Na2AuB5O9 (No. 19) / r²SCAN / mass density 4.14 g cm⁻³ / energy above the lowest-energy combination of other phases 77 meV/atom / cohesive energy E_c 5.91 eV per atom